Computed values

ZnAsS3 in C2/m, +1.5% biaxial strain in the (001) plane, other dimensions held by HSE06+D3 (remark: without LO-TO splitting) => ω_max(Γ) 434 cm^-1
GeSi2 in Imma, -2% (001) biaxial strain by LDA (remark: doubtful: the gap is so narrow that the bands may be crossed or inverted) => theoretical E_gap 0.13 eV